Computed values

- GeSi3 (P-4m2), Ga on Ge's site, an ordered alloy: HSE06 hybrid DFT nearest-neighbour Ga–Si distance, charge state 0 2.38 angstrom, Ga dopant offset from the lattice site at q = 0 0.03 angstrom
- zinc-blende Ge0.5Si0.5 (F-43m, no. 216), gallium-on-germanium substitution (Ga_Ge): DD-RSH-CAM nearest-neighbour Ga–Si distance, charge state 0 2.38 angstrom, Ga dopant offset from the lattice site at q = 0 0.00 angstrom